First-principles data

1. MgCu2SnTe4 (space group P-42m, #111), point defect I_Te, 1 of 16 replaced: r2SCAN a 6.243 angstrom, c lattice constant 6.237 angstrom, ⟨d_NN⟩ (dopant site, 4-fold coordination) 2.904 angstrom, per-atom volume change ΔV/V_0 1.381 %
2. ScAg2In (space group Fm-3m, #225): LDA density of states within about 0.4 eV of the Fermi energy 0.401 states/eV per atom
3. Mg2Pd3Zn (space group P4/mmm), (101) surface, 11.4 Å film: r2SCAN (remark: doubtful) density of states within about 0.2 eV of the Fermi energy 0.328 states/eV per atom
4. FeGe3 (space group P-1, #2), neutral point defect V_Ge (site 2 of 3), iron-rich, 32 atoms/cell: LDA (remark: doubtful: it includes the strain energy of another functional's geometry) formation energy 1.0 eV